[the RPA on formation and cohesion (on r²SCAN's orbitals)] Pd8In (space group I4/mmm): cohesive energy E_coh from ACFDT-RPA = 3.70 eV/atom